Calculated properties

Sb₃AsSe₃ (R3m, #160), S_As defect, 1 in 4 by PBEsol+D3(BJ) → calculated largest gap near EF 0.588 eV, calculated occupied-unoccupied gap 0.145 eV